Fe-Co-Pd-Cu compound FeCoPdCu in Pmmm, #47, biaxially strained by +3% in the (001) plane, cell otherwise fixed
functional: DFT-PBE
total magnetic moment per atom: 1.3 μ_B/atom

titanium chromium nitride Ti2CrN3 in P-3m1, #164, sheared by +6.75% between the [1-100] and [0001] axes
functional: DFT (LDA)
total magnetic moment per atom: 0.4 μ_B/atom